Computed values

AlSb(110) surface, 13.1 Å thin film | HSE06 | electron affinity: 3.96 eV; vs measured: electron affinity = 3.65 eV (single crystal, (110) face, photoelectric threshold minus gap)
PbCl2-type BaCl$_{2}$(001) surface, 9.4 Å thin film | r2SCAN | electron affinity: 1.19 eV